When Si3Ge (P-4m2) with Bi on 2.08% of the Ge sites (2.5×10²⁰ cm⁻³) (ordered alloy, periodic array of neutral dopants, at the undoped r2SCAN lattice, no spin-orbit coupling) is calculated with TASK on r2SCAN geometries (remark: not checked against measurements), the carrier group velocity at the Fermi surface divided by that of the pristine host band, corrected for the array's zone folding is 1.02, the Bloch character of the unfolded band at the Fermi energy is 84 %, the fraction of the band's weight on bismuth at the Fermi surface is 6.3 % and the pre-doping band weight on the replaced atom at EF is 0.9 %.